{"formula": "PtAl₂", "sg": "Fm-3m", "case": "Cᵢ center, lowest-energy site, C coordinated by 1 Pt and 4 Al, host Pt pushed off lattice sites", "xc": "r²SCAN", "Bader charge on C [e]": -2.29, "Bader atomic volume of carbon [Å³]": 17.4}
{"formula": "OH/H-terminated Si(100)-(2×1) (one of each per dimer, all OH on the same side of the dimer row)", "case": "C atom (in C5H8O2; bonded to O and 2 C, and to Si of the surface) of reacted acetylacetone (enol) (inserted into a surface Si-Si bond), surface concentration Γ = 0.85 nm⁻²", "xc": "r2SCAN on r2SCAN+rVV10 geometries", "remark": "other products may be lower", "net Bader charge of the carbon atom in the ground state [e]": -0.05, "QTAIM charge of C in the presence of the core hole, including the hole's charge [e]": -0.78, "Bader electrons gained by the adsorbate upon core-hole creation (overestimates the charge transfer)": 0.35}
{"formula": "amorphous HfO2 and amorphous SiO2 between TiN(001) electrodes with 1.7 more O per nm²", "case": "added C atom (bonded to 1 Ti at 1.87 Å and 2 Hf at 2.00 to 2.08 Å; 2.1 Å into the amorphous HfO2 from the electrode's outer plane) at C on O's site (2.1 Å into the amorphous HfO2 from the electrode's outer plane) in a stack", "xc": "r²SCAN", "remark": "one small model of the interface; includes a wider rearrangement of the stack", "ground-state net Bader charge on the carbon atom [e]": -1.63, "number of electrons gained by the core-ionized atom in bands within ~1 eV of E_F": -0.02}
{"formula": "amorphous Si₃N₄ with NH₂ and NH surface densities of 4.3 and 4.3 nm⁻², respectively", "case": "C atom (bonded to 3 H and C) of intact adsorbed BuNH2, surface concentration Γ = 0.86 nm⁻²", "xc": "r2SCAN on r2SCAN+rVV10 geometries", "remark": "one small patch, and a learned potential made the glass; the surface is metastable, as it has a lower form; a bond of the surface opens", "net Bader charge of the carbon atom in the ground state [e]": 0.12, "QTAIM charge of C in the presence of the core hole, including the hole's charge [e]": -1.09, "Bader electrons gained by the adsorbate upon core-hole creation (overestimates the charge transfer)": 0.07}